We ran HSE on NbPd<sub>2</sub> (Immm) (+1% [100] uniaxial strain) and found that its density of states within about 0.2 eV of the Fermi level is 0.476 states/eV per atom, its mean Fermi velocity is 6.665 10⁵ m/s, its energy relative to the unstrained cell is 0.480 meV/atom and its uniaxial stress, positive in tension is 1.253 GPa.

We ran TASK on TiAl3-type Pd3In (I4/mmm) (+1.5% uniaxial strain along [100]) and found that its density of states within about 0.2 eV of the Fermi level is 0.332 states/eV per atom and its mean Fermi velocity is 7.797 10⁵ m/s.

When Cd<sub>4</sub>Sb<sub>2</sub>S (I4/mmm) is calculated with AM05, the density of states within about 0.2 eV of the Fermi level is 0.409 states/eV per atom.

We ran r²SCAN on Hf<sub>3</sub>Co (Cmcm) and found that its density of states within about 0.2 eV of the Fermi level is 1.173 states/eV per atom.